Computed values

When CuAu-ordered copper indium sulfide in P-4m2 ((001) biaxial strain, ε∥ = +1%, ε⊥ = 0) is calculated with LDA, the energy relative to the unstrained cell is 2.195 meV/atom and the mean in-plane stress, positive in tension is 1.665 GPa.
When Ba3Sc4O9 in R-3 (+4.5% biaxial strain in the (11-20) plane, other dimensions held) is calculated with rigid-ion Morse (force field), the energy relative to the unstrained cell is 49.78 meV/atom and the mean in-plane stress, positive in tension is 10.80 GPa.
When cubic BAs in F-43m (+1.12% shear strain between [110] and [001]) is calculated with GFN1-xTB (tight binding), the energy relative to the unstrained cell is 0.792 meV/atom and the shear stress is 1.724 GPa.
We ran r2SCAN on Cd3Zn3SeTe5 in P3m1 (+2% uniaxial strain along [0001]) and found that its energy relative to the unstrained cell is 2.812 meV/atom and its uniaxial stress, positive in tension is 1.468 GPa.